Calculated properties

SrPtCuAl5 [Imm2]
functional: PBEsol
compression modulus: 87 GPa

V4Pd5 [I4/mmm, tetragonal]
functional: PBEsol
compression modulus: 215 GPa

CaO2 [Immm, orthorhombic]
functional: r2SCAN
compression modulus: 102 GPa

Cr2HfZrN4 [R3m, rhombohedral]
functional: MACE-MPA-0 (machine-learned potential)
compression modulus: 225 GPa

HfTiZr2O2 [Pm, monoclinic]
functional: HSE06
compression modulus: 184 GPa

InGaAl8As4Sb6 [Pm, monoclinic]
functional: PBEsol
compression modulus: 57 GPa

Co2Pt3Cu [P4/mmm, tetragonal]
functional: SevenNet-l3i5 (machine-learned potential)
compression modulus: 197 GPa

La6Co2Pd [P-31m]
functional: PBEsol
compression modulus: 22 GPa

KGaPH [P3m1, trigonal]
functional: MACE-MPA-0 (machine-learned potential)
compression modulus: 39 GPa

Zr2CoNi2PdGe3 [Amm2, orthorhombic]
functional: PET-OMat-S (machine-learned potential)
compression modulus: 152 GPa

SnSiO4 [I4_1md, tetragonal]
functional: PBEsol
compression modulus: 216 GPa

Ta4Ru [I4/m, tetragonal]
functional: PBEsol
compression modulus: 235 GPa

Nb3V3CoRh [R3, rhombohedral]
functional: PBEsol
compression modulus: 219 GPa

MnFe2Ni [P4mm, tetragonal]
functional: MEAM (force field)
compression modulus: 165 GPa

GaAlSb2 [I-42d, tetragonal]
functional: PET-OMAD-S+D3(BJ) (machine-learned potential)
compression modulus: 55 GPa

Nb2Si3C5 [P3m1, trigonal]
functional: PET-OMAD-S (machine-learned potential)
compression modulus: 198 GPa

RuPtNiAl3 [P4mm, tetragonal]
functional: PET-OMat-S (machine-learned potential)
compression modulus: 178 GPa

Ga4Al2P3As3 [P-4m2]
functional: PET-MAD-S 1.6+D3(BJ) (machine-learned potential)
compression modulus: 74 GPa

MgCo4Sn6 [I-42m, tetragonal]
functional: SevenNet-l3i5 (machine-learned potential)
compression modulus: 87 GPa

MgZn3Se2TeS [Cm]
functional: PBEsol
compression modulus: 58 GPa

InAl3P3Sb [Pm]
functional: PBEsol
compression modulus: 70 GPa

MnFePtNi9 [Amm2, orthorhombic]
functional: SevenNet-l3i5 (machine-learned potential)
compression modulus: 201 GPa

MgCdRh8Zn4Ge2 [I4/mmm]
functional: PET-OMat-S (machine-learned potential)
compression modulus: 160 GPa

LaCu3 [P63/mmc]
functional: PET-OMat-S (machine-learned potential)
compression modulus: 73 GPa

Y2Sc4InGaC2 [I4/mmm, tetragonal]
functional: PET-OMAD-S (machine-learned potential)
compression modulus: 91 GPa

MgFeIr2 [Fm-3m]
functional: PBEsol
compression modulus: 215 GPa

RbSc2F7 [Cmmm, orthorhombic]
functional: r2SCAN
compression modulus: 84 GPa

Yb3AgHg2Ge3 [Amm2, orthorhombic]
functional: r2SCAN
compression modulus: 70 GPa

BaSr3S4 [P4/mmm, tetragonal]
functional: PBEsol
compression modulus: 51 GPa

Na2TeI6 [R-3, rhombohedral]
functional: PBEsol+D3
compression modulus: 17 GPa

CsRbS2 [Imm2, orthorhombic]
functional: r2SCAN
compression modulus: 14 GPa

SrCa8Mg4 [I4/mmm, tetragonal]
functional: PET-OMAD-S (machine-learned potential)
compression modulus: 20 GPa